DFT results

Crystal  Case  Theory  Remark  Result
Ruddlesden-Popper phase Ba$_{5}$Sn$_{4}$O$_{13}$  unstressed I4/mmm structure  r2SCAN+rVV10  not checked against measurements  CN_eff(Sn) 6; largest deviation of Sn from its ideal lattice site 0.02 Å; largest deviation of O from its ideal lattice site 0.02 Å
HfO$_{2}$ (Pca2₁) doped with Sn at 6.25% of the cation sublattice  polar-phase (111) in-plane lattice, ε$_{∥}$ = -2%, this phase in its lowest-energy epitaxial orientation, single quasirandom Hf$_{30}$Sn$_{2}$O$_{64}$ supercell  r2SCAN+rVV10  -  CN_eff(Sn) 6.7; mean bond length around Sn 2.108 Å; CN_eff(Hf) 6.8; mean bond length around Hf 2.117 Å; CN_eff(O) 3.4; mean bond length around O 2.115 Å